{"formula": "lanthanum nickel oxide LaNiO3", "sg": "R-3c", "case": "uniaxial strain ε = +1.2% along [1-100]", "xc": "r2SCAN+SOC", "strain energy [meV per atom]": 0.416, "σ (uniaxial, tension positive) [GPa]": 1.670}
{"formula": "C8H10", "sg": "Pbca", "case": "biaxial ε∥ = -4.5%, (100) plane", "xc": "r2SCAN+D3(BJ)", "strain energy [meV per atom]": 1.571, "direction-averaged in-plane stress σip (positive for tension) [GPa]": -0.603}
{"formula": "intermetallic MoCo4Al5", "sg": "P4/mmm", "case": "biaxial ε∥ = -2.4%, (001) plane", "xc": "PET-OMat-S (machine-learned potential)", "strain energy [meV per atom]": 9.962, "direction-averaged in-plane stress σip (positive for tension) [GPa]": -5.066}
{"formula": "intermetallic Pd8Sn3", "sg": "C2/m", "case": "uniaxial strain ε = +3% along [100]", "xc": "r2SCAN", "strain energy [meV per atom]": 3.026, "σ (uniaxial, tension positive) [GPa]": 2.050}
{"formula": "Rh", "sg": "Fm-3m", "case": "+2% biaxial strain in the (110) plane, other dimensions held", "xc": "GFN1-xTB (tight binding)", "strain energy [meV per atom]": 16.94, "direction-averaged in-plane stress σip (positive for tension) [GPa]": 7.701}
{"formula": "ilmenite-type calcium stannate", "case": "biaxial ε∥ = -3%, (0001) plane", "xc": "CHGNet 0.3.0 (machine-learned potential)", "strain energy [meV per atom]": 15.80, "direction-averaged in-plane stress σip (positive for tension) [GPa]": -6.151}
{"formula": "scandium indium aluminum nitride ScInAl2N4", "sg": "P3m1", "case": "uniaxial strain ε = -1% along [0001]", "xc": "PBEsol", "strain energy [meV per atom]": 0.915, "σ (uniaxial, tension positive) [GPa]": -1.992}
{"formula": "SrHOCl", "sg": "P6_3mc", "case": "biaxial ε∥ = +0.75%, (11-20) plane", "xc": "r2SCAN", "strain energy [meV per atom]": 0.291, "direction-averaged in-plane stress σip (positive for tension) [GPa]": 0.497}